First-principles data

DFT-r2SCAN gives Cu4O (Pma2) a cell volume per atom of 12.1 Å³/atom.

r2SCAN+rVV10 predicts that AlSn2Se5F (P21/c) has a cell volume per atom of 23.5 Å³/atom.

r2SCAN+rVV10 predicts that MgSiO2(CO3) (P1) has a cell volume per atom of 10.9 Å³/atom.

DFT-r2SCAN predicts that RbK2NaRu2O8 (P21/c) has a cell volume per atom of 15.4 Å³/atom.